B4C (space group Cm) | LAK (remark: in the model cell's axes, which needn't be the real crystal's) | elastic constant C11: 533 GPa | elastic constant C12: 85.9 GPa | elastic constant C13: 84.9 GPa | elastic constant C33: 582 GPa | elastic constant C44: 226 GPa | elastic constant C66: 203 GPa